Computed values

PBEsol on HSE06 geometries predicts that a defect pair of a Si atom occupying a Zr lattice site and a Si atom occupying a Zr lattice site in m-zirconium oxide (charge +1, spin 1/2, about C1 symmetry, nucleus: O with 1 O at 2.13 Å and 3 Zr at 2.16 to 2.21 Å, with the most spin) has a ¹⁷O isotropic hyperfine coupling constant of -52.4 MHz, a ¹⁷O anisotropic hfi parameter (A∥ − a)/2 of -78.5 MHz, an oxygen-17 quadrupole coupling constant (QCC) of -6.52 MHz and a spin density integrated over the atom's Voronoi cell of 0.501 electrons. r²SCAN on HSE06 geometries predicts that a defect pair of an Al atom occupying a Si lattice site and a S atom occupying an O lattice site in low quartz (silicon(IV) oxide) (charge 0, spin 1/2, about C1 symmetry, nucleus: O with 1 Si at 1.59 Å and 1 Al at 1.71 Å, 2.85 Å from the atom with the most spin) (remark: in a test radical the isotropic part was over 25% off the all-electron value) has a ¹⁷O isotropic hyperfine coupling constant of -16.5 MHz and a ¹⁷O anisotropic hfi parameter (A∥ − a)/2 of -10.1 MHz. DD-PBE0 on HSE06 geometries gives a Na atom occupying an Al lattice site in α-aluminium oxide (space group R-3c, No. 167) (charge -1, spin 1/2, about C1 symmetry, nucleus: O with 4 Al at 1.87 to 2.04 Å, 2.18 Å from the atom with the most spin) a ¹⁷O isotropic hyperfine coupling constant of -57.5 MHz, a ¹⁷O anisotropic hfi parameter (A∥ − a)/2 of -45.0 MHz, an oxygen-17 quadrupole coupling constant (QCC) of -4.71 MHz and a spin density integrated over the atom's Voronoi cell of 0.263 electrons. PBEsol on HSE06 geometries predicts that a defect pair of a Sc atom occupying a Hf lattice site and an Y atom occupying a Zr lattice site in hafnium zirconate (HfZrO<sub>4</sub>) (space group Pc, No. 7) (polar orthorhombic phase, Hf and Zr in alternate (001) planes, charge -1, spin 1/2, about C1 symmetry, nucleus: O with 1 Hf at 2.04 Å, 1 Sc at 2.16 Å and 1 Zr at 2.16 Å, 2.73 Å from the atom with the most spin) (remark: this charge is never the stable one) has a ¹⁷O isotropic hyperfine coupling constant of -6.38 MHz, a ¹⁷O anisotropic hfi parameter (A∥ − a)/2 of -13.3 MHz and a spin density integrated over the atom's Voronoi cell of 0.086 electrons. r²SCAN on HSE06 geometries gives a defect pair of a Zr atom occupying a Hf lattice site and an O-site vacancy in hafnium dioxide (HfO<sub>2</sub>) (space group Pca2<sub>1</sub>, No. 29) (charge -1, spin 1/2, on the O site with 4 Hf at a mean 2.18 Å, about C1 symmetry, nucleus: O with 3 Hf at 2.02 to 2.17 Å, 5.48 Å from the atom with the most spin) (remark: the electron may be partly the host's own; in a test radical the isotropic part was over 25% off the all-electron value) a ¹⁷O isotropic hyperfine coupling constant of -7.51 MHz and a ¹⁷O anisotropic hfi parameter (A∥ − a)/2 of -0.95 MHz. PBEsol on HSE06 geometries predicts that a defect pair of a Ti atom occupying a Mg lattice site and a Mg-site vacancy in periclase (magnesium monoxide) (charge -2, spin 1, about C2v symmetry, nucleus: O with 5 Mg at 1.98 to 2.05 Å, 3.65 Å from the atom with the most spin, mean of 2 alike) has a ¹⁷O isotropic hyperfine coupling constant of -0.82 MHz, a ¹⁷O anisotropic hfi parameter (A∥ − a)/2 of -0.22 MHz, an oxygen-17 quadrupole coupling constant (QCC) of 1.43 MHz and a spin density integrated over the atom's Voronoi cell of 0.002 electrons. PBEsol on HSE06 geometries predicts that a defect pair of a Ca atom occupying an Y lattice site and a F atom occupying an O lattice site in bixbyite yttrium(III) oxide (charge +1, spin 1/2, on the Y site with 6 O at a mean 2.28 Å, about C1 symmetry, nucleus: O with 3 Y at 2.31 to 2.55 Å and 1 Ca at 2.48 Å, with the most spin) has a ¹⁷O isotropic hyperfine coupling constant of -15.8 MHz, a ¹⁷O anisotropic hfi parameter (A∥ − a)/2 of -68.7 MHz, an oxygen-17 quadrupole coupling constant (QCC) of -8.36 MHz and a spin density integrated over the atom's Voronoi cell of 0.481 electrons. DD-PBE0 on HSE06 geometries predicts that a defect pair of a Be atom occupying a Ga lattice site and a Sn atom occupying a Ga lattice site in monoclinic gallia (charge +1, spin 1/2, on the Ga site with 4 O at a mean 1.84 Å and the Ga site with 6 O at a mean 2.00 Å, about Cs symmetry, nucleus: O with 1 Be at 1.59 Å and 2 Ga at 1.83 to 1.94 Å, 2.68 Å from the atom with the most spin, mean of 2 alike) has a ¹⁷O isotropic hyperfine coupling constant of -3.16 MHz, a ¹⁷O anisotropic hfi parameter (A∥ − a)/2 of -4.06 MHz, an oxygen-17 quadrupole coupling constant (QCC) of 5.54 MHz and a spin density integrated over the atom's Voronoi cell of 0.021 electrons. r²SCAN on HSE06 geometries gives a Co atom occupying a Ti lattice site in anatase titanium(IV) oxide (space group I4<sub>1</sub>/amd, No. 141) (charge 0, spin 1/2, about C2v symmetry, nucleus: O with 3 Ti at 1.93 to 1.98 Å, 3.83 Å from the atom with the most spin, mean of 4 alike) (remark: a lower, rearranged state exists; in a test radical the isotropic part was over 25% off the all-electron value) a ¹⁷O isotropic hyperfine coupling constant of -1.82 MHz and a ¹⁷O anisotropic hfi parameter (A∥ − a)/2 of -1.42 MHz. DD-PBE0 on HSE06 geometries gives a defect pair of a F atom occupying an O lattice site and a P atom occupying a Si lattice site in hafnon (hafnium(IV) silicate) (charge +1, spin 1/2, about Cs symmetry, nucleus: O with 1 Si at 1.65 Å and 2 Hf at 2.16 to 2.24 Å, 2.57 Å from the atom with the most spin) (remark: this charge is never the stable one) a ¹⁷O isotropic hyperfine coupling constant of -35.7 MHz, a ¹⁷O anisotropic hfi parameter (A∥ − a)/2 of -10.2 MHz, an oxygen-17 quadrupole coupling constant (QCC) of 3.16 MHz and a spin density integrated over the atom's Voronoi cell of 0.067 electrons. PBEsol on HSE06 geometries gives a defect pair of an Al atom occupying a Ge lattice site and a Ga atom occupying a Ge lattice site in argutite (germanium oxide) (charge 0, spin 1, about Cs symmetry, nucleus: O with 2 Ge at 1.97 to 2.01 Å and 1 Ga at 2.06 Å, 3.0 Å from the atom with the most spin) (remark: not a gapped ground state in this method) a ¹⁷O isotropic hyperfine coupling constant of -8.12 MHz, a ¹⁷O anisotropic hfi parameter (A∥ − a)/2 of -30.2 MHz, an oxygen-17 quadrupole coupling constant (QCC) of -1.50 MHz and a spin density integrated over the atom's Voronoi cell of 0.407 electrons. r²SCAN on HSE06 geometries predicts that a defect pair of a F atom occupying an O lattice site and a F atom occupying an O lattice site in zirconium(IV) silicate (ZrSiO<sub>4</sub>) (space group I4<sub>1</sub>/amd, No. 141) (charge +1, spin 1/2, about C2 symmetry, nucleus: O with 1 Si at 1.63 Å and 2 Zr at 2.13 to 2.26 Å, 4.35 Å from the atom with the most spin, mean of 2 alike) (remark: this charge is never the stable one; in a test radical the isotropic part was over 25% off the all-electron value) has a ¹⁷O isotropic hyperfine coupling constant of -1.73 MHz and a ¹⁷O anisotropic hfi parameter (A∥ − a)/2 of -0.13 MHz.